Computed values

| Crystal | System | Method | Remark | Mean Z* of Gd [e] | Mean Z* of Zr [e] | Mean Z* of O [e] |
|---|---|---|---|---|---|---|
| tetragonal P42/nmc ZrO2 with Gd substituting 12.5% of the cation sites and charge-compensating vacancies on 3.12% of the O sites | polar-phase (111) in-plane lattice, ε_∥ = +2%, this phase in its lowest-energy epitaxial orientation, single quasirandom Zr28Gd4O62 supercell | r2SCAN+rVV10 | the tetragonal cell is distorted, and is tetragonal only on average | 4.03 | 5.34 | -2.67 |
| polar Pca2₁ phase of ZrO2 with 6.25 cat.% Gd and compensating vacancies on 1.56% of O sites | (111) film, biaxial strain ε = -2%, one quasi-random cation arrangement in a Zr30Gd2O63 cell | r2SCAN+rVV10 | the polar phase is strongly distorted | 4.08 | 5.37 | -2.68 |